noncrystalline SiO$_2$ surface with 4.1 OH per 100 Å², etch step (*O)SiF3 + HCl(g) + NH3(g) → *OH + NH3(g) + SiClF3(g) (HCl breaking the last Si-O back bond, with NH3 as the proton's relay; once the site has reacted with 2 HF), at the Si atom initially coordinated to three F at 1.56, 1.57 and 1.57 Å and one O at 1.60 Å, breaking the 1.60 Å bond, 1.45 nm² supercell by HSE06-D3(BJ)//r²SCAN+rVV10 with a ωB97M-V cluster correction (remark: r2SCAN+rVV10 missed its lab check on barriers; a barrierless path may exist; a higher saddle may lie on the way; one patch of a glass that a learned potential made; one site of one small amorphous model; the saddle covers only a later part of the step; the surface is metastable, as it has a lower form) => transition-state energy (relative to the separated reactants) -0.34 eV
beta-Ga$_2$O$_3$ [C2/m, no. 12], substitutional technetium on the gallium site, charge +1, spin 3/2, on the Ga site with 6 O at a mean 2.00 Å, about Cs symmetry, nucleus: Ga with 4 O at 1.82 to 1.86 Å, 3.38 Å from the atom with the most spin, mean of 2 alike, the lower in isotropic coupling's size of 2 such by HSE06 (remark: the isotropic part lacks core polarization) => isotropic ⁶⁹Ga hyperfine coupling a 10.2 MHz, axial ⁶⁹Ga hyperfine coupling b (A∥ = a + 2b) 1.09 MHz
bare (-111) surface of monoclinic HfO$_2$, band of the antisymmetric C-H stretch of CH3 bonded to N (the 3rd highest in wavenumber of 3 such; 2 modes per cell) at the reacting site after the step SiMe2(NMe2)2 → SiMe2(NMe2)* + NMe2*, cell area 1.3 nm² by PBEsol (remark: not checked against measurements; the product may have lower forms; rough, from few k-points) => infrared intensity (per cell, summed over both in-plane directions) 48 km/mol
amorphous 2:1:3 indium-gallium-zinc oxide, O atom (neighbours In at 2.15 Å (which has 6 O), In at 2.18 Å (6 O), In at 2.22 Å (6 O), In at 2.28 Å (5 O)), melt-quench model no. 3, without defects, 1 eV smearing, energy calibration from the experimental ZnO peak position by r²SCAN with half a core hole (remark: such values missed their lab check; a learned potential made the glass) => onset of the O K-edge absorption (where the cross-section reaches 0.25 Mb) 531.45 eV, centroid of the O K-edge absorption (over 528 to 548 eV) 538.46 eV, peak energy of the O K-edge absorption (1st of 5 peaks) 533.0 eV, peak energy of the O K-edge absorption (2nd of 5 peaks) 535.1 eV, peak energy of the O K-edge absorption (3rd of 5 peaks) 537.8 eV, peak energy of the O K-edge absorption (4th of 5 peaks) 539.9 eV
Si-Si scission by F⁻(aq) (Si model cluster: Si(SiH$_3$)F$_2$-SiH$_3$), 6 additional explicit waters, etchant concentration 1 mol/L, associative mechanism, alternative to the lowest-energy path located by LC-ωPBE-D3(BJ)/SMD//B3LYP-D4 (remark: this method missed its lab check) => Gibbs energy barrier at 25 °C (largest rise from the reactants or any minimum reached first) 75.9 kJ/mol
fluorinated monoclinic ZrO$_2$(-111) surface at a F coverage of 18.0 nm⁻², ligand transfer F* + Ga(CH3)3 → CH3* + GaF(CH3)2, which hands CH3 to a top Zr atom (originally bonded to 5 F and 3 O), 1.33 nm² surface cell by RPBE//r²SCAN+rVV10 (remark: not checked against measurements; the starting site has a lower form; the surface is metastable, as it has a lower form) => energy of the most strongly bound state found (relative to the separated reactants) 0.46 eV, reaction energy (from the most strongly bound state found to the separated products) 0.61 eV
non-crystalline Ga-Zn oxide of metal composition Ga:Zn = 1:5, Zn atom (bonded to 4 O; 3.47 Å from the defect) at an O vacancy holding two H (charge 0; as two H on metals; the missing O was bonded to 1 Ga and 3 Zn; nearest metals Ga at 1.6 Å, Zn at 2.1 Å, Zn at 2.2 Å, Zn at 3.0 Å and Zn at 3.5 Å) by r²SCAN (remark: such values missed their lab check; a learned potential made the glass; includes a lasting rearrangement of the glass; the sign means little, as η is near 1) => quadrupole coupling C_Q of ⁶⁷Zn -9.3 MHz, field-gradient asymmetry η 1
gas-phase dissociation TeMe(NiPr2) → Te(NiPr2) + CH3 by B2GP-PLYP-D3(BJ)//ωB97X-D3(BJ) (remark: not checked against measurements) => bond dissociation energy at 0 K 1.94 eV
amorphous 2:1:2 indium-gallium-zinc oxide, O atom (bonded to 1 In, 1 Ga and 1 Zn; 3.22 Å from the defect) at an O vacancy (charge +2; the missing O was bonded to 1 In and 3 Zn; nearest metals Zn at 1.9 Å, Zn at 2.4 Å, Zn at 2.4 Å, In at 2.6 Å and Zn at 3.1 Å) by LAK on r²SCAN geometries (remark: such values missed their lab check; a learned potential made the glass) => quadrupole coupling C_Q of ¹⁷O 4.39 MHz
gas-phase dissociative ionization e⁻ + NbF5(SMe2) → NbF5⁺ + Me2S + 2 e⁻ by r²SCAN-D4//ωB97X-D3(BJ) (remark: not checked against measurements) => thermochemical threshold energy at 0 K 14.11 eV
anatase TiO$_2$ co-doped with 1 La and 1 V on Ti sites per 16 formula units, lowest-energy configuration found, zero stress, space group P1, axes of the ideal anatase cell with a ≤ b by r²SCAN+rVV10 (remark: not checked against measurements; the cell is polar, so this may be a frozen ferroelectric's response; includes local shifts around the defects) => ionic polarization from formal charges 8.0 μC/cm²
Ru [P6$_3$/mmc, no. 194], pair of substitutional tantalum (replacing ruthenium) and interstitial oxygen atoms, 96 atoms in the defect-free supercell by RPBE on rescaled r²SCAN geometries (remark: not checked against measurements) => binding energy (of the most stable configuration found, positive if they attract) 0.560 eV